Computed values

formula	case	method	remark	result
Y/Cl co-substituted polar orthorhombic Hf$_{0.5}$Zr$_{0.5}$O$_2$, Y at 6.25% of the cation sublattice and Cl at 3.12% of the anion sublattice	zero stress, single Hf$_{15}$Zr$_{15}$Y$_2$O$_{62}$Cl$_2$ SQS, single domain, axis 1 ∥ long axis, axis 3 ∥ P (fluorite reference)	HSE06	not checked against measurements	elastic constant C11 328 GPa; elastic constant C22 370 GPa; elastic constant C33 367 GPa; elastic constant C23 116 GPa; elastic constant C13 85 GPa; elastic constant C12 121 GPa
wurtzite ZnS with Mg on 33.3% of the cation sites	stress-free, one quasi-random Zn32Mg16S48 cell, single domain	PBEsol	not checked against measurements	elastic constant C11 108 GPa; elastic constant C12 56 GPa; elastic constant C13 46 GPa; elastic constant C33 121 GPa; elastic constant C44 23 GPa
Y- and P-codoped o-HfO$_2$ (Pca2₁), Y at 6.25% and P at 6.25% of the cation sublattice	zero stress, single Hf$_{28}$Y$_2$P$_2$O$_{64}$ SQS, single domain, axis 1 ∥ long axis, axis 3 ∥ P (fluorite reference)	PBEsol	not checked against measurements	elastic constant C11 284 GPa; elastic constant C22 311 GPa; elastic constant C33 327 GPa; elastic constant C23 109 GPa; elastic constant C13 104 GPa; elastic constant C12 116 GPa
polar orthorhombic (Pca21) Hf0.5Zr0.5O2 with Tm on 12.5% of the cation sites and compensating vacancies on 3.12% of the O sites	stress-free, one quasi-random Hf14Zr14Tm4O62 cell, single domain, axis 1 the long one and 3 along the polarization as counted from fluorite	r2SCAN+rVV10	not checked against measurements	elastic constant C11 343 GPa; elastic constant C22 386 GPa; elastic constant C33 390 GPa; elastic constant C23 134 GPa; elastic constant C13 118 GPa; elastic constant C12 149 GPa
wurtzite AlN with Ca on 25% of the cation sites and Sn on 25% of the cation sites	stress-free, one quasi-random Al24Ca12Sn12N48 cell, single domain	HSE06	not checked against measurements	elastic constant C11 240 GPa; elastic constant C12 110 GPa; elastic constant C13 98 GPa; elastic constant C33 222 GPa; elastic constant C44 71 GPa
wurtzite Zn$_{0.67}$Mg$_{0.33}$O doped with Si (4.17% of cation sites), charge-compensated by cation vacancies (4.17% of cation sites)	unstressed single-domain crystal, disorder represented by a single Zn$_{28}$Mg$_{16}$Si$_2$O$_{48}$ quasirandom cell	HSE06	not checked against measurements	elastic constant C11 187 GPa; elastic constant C12 100 GPa; elastic constant C13 83 GPa; elastic constant C33 166 GPa; elastic constant C44 45 GPa
polar orthorhombic (Pca21) Hf$_{0.25}$Zr$_{0.75}$O$_2$ with Al on 6.25% of the cation sites and compensating vacancies on 1.56% of the O sites	zero stress, single Zr$_{23}$Hf$_7$Al$_2$O$_{63}$ SQS, single domain, axis 1 ∥ long axis, axis 3 ∥ P (fluorite reference)	LDA	not checked against measurements	elastic constant C11 349 GPa; elastic constant C22 394 GPa; elastic constant C33 395 GPa; elastic constant C23 137 GPa; elastic constant C13 113 GPa; elastic constant C12 143 GPa
Sc/H co-substituted polar orthorhombic Hf$_{0.5}$Zr$_{0.5}$O$_2$, Sc at 6.25% of the cation sublattice and H at 3.12% of the anion sublattice	zero stress, single Hf$_{15}$Zr$_{15}$Sc$_2$O$_{62}$H$_2$ SQS, single domain, axis 1 ∥ long axis, axis 3 ∥ P (fluorite reference)	LDA	not checked against measurements	elastic constant C11 406 GPa; elastic constant C22 394 GPa; elastic constant C33 386 GPa; elastic constant C23 135 GPa; elastic constant C13 130 GPa; elastic constant C12 164 GPa
polar orthorhombic (Pca2_1) Hf$_{0.5}$Zr$_{0.5}$O$_2$, Gd on 6.25% of cation sites, Si on 3.12% of cation sites, compensating O vacancies on 1.56% of O sites	zero stress, single Zr$_{15}$Hf$_{14}$Gd$_2$SiO$_{63}$ SQS, single domain, axis 1 ∥ long axis, axis 3 ∥ P (fluorite reference)	PBEsol	not checked against measurements	elastic constant C11 324 GPa; elastic constant C22 358 GPa; elastic constant C33 361 GPa; elastic constant C23 123 GPa; elastic constant C13 113 GPa; elastic constant C12 131 GPa
wurtzite-type GaN with calcium substituted on 16.7% and zirconium on 16.7% of the cation sites	single-domain (0001) epitaxial film, 0% biaxial strain, alloy modeled by one Ga$_{32}$Ca$_8$Zr$_8$N$_{48}$ SQS	r2SCAN+rVV10	not checked against measurements	elastic constant C11 242 GPa; elastic constant C12 126 GPa; elastic constant C13 113 GPa; elastic constant C33 216 GPa; elastic constant C44 64 GPa